Computed values

dissociation of adsorbed Rh(CH2CHCH2)3 into adsorbed Rh(CH2CHCH2)2(CH2CHCH) and H on H-precovered Rh(211) (11.2 H atoms per nm²), lateral cell area: 1.78 nm² | optB88-vdW//rev-vdW-DF2 (remark: the same calculation in rev-vdW-DF2 missed its lab check on clean surfaces' barriers; only an estimate, as no saddle converged) | activation barrier from the adsorbed reactant: 0.23 eV | energy of the transition state less that on the clean surface, both relative to the gas: 1.64 eV